Computed values

formula & symmetry & case & theory & remark & m$_{loc}$(Pt), q = 0, PAW-sphere projection [Bohr magnetons] \\
\hline
ordered Ga$_{0.5}$Al$_{0.5}$Sb & P$\bar{4}$m2 & point defect Pt$_\text{Al}$, an ordered alloy & r2SCAN+rVV10 & the spin is unsure; this charge state isn't settled & 0.24 \\